Ti15VO24 (P1) / r²SCAN+U / electron effective mass 18.00 m_0
Ir₂PaCa₂ (C2/c) / r2SCAN / unscreened free-carrier plasma energy ħω_p 1.99 eV / smallest eigenvalue of the unscreened plasma frequency tensor 1.64 eV / lowest plasmon frequency 13.32 eV / solar absorptance at zero transmittance 50 % / daylight transmittance of a 10 nm film 27 % / spectral width of the hyperbolic regime 0.00 eV